Computed values

Calculations on amorphous Ge29As38Se33 (at.%) with DFT-r2SCAN (remark: a learned potential made the glass) yield a static dielectric constant of 14.686. With DFT-r2SCAN, we obtain for amorphous In2O3-SnO2 (molar ratio 42.9:57.1) (remark: a learned potential made the glass) a static dielectric constant of 16.100. With DFT-r2SCAN, we obtain for amorphous Ta75Zn19Ti6 oxide (remark: a learned potential made the glass) a static dielectric constant of 17.944. With DFT-r2SCAN, we obtain for amorphous TiO2–Ta2O5–La2O3 (69.3 mol% TiO2, 17.6 mol% Ta2O5, 13.1 mol% La2O3) (remark: a learned potential made the glass) a static dielectric constant of 26.091.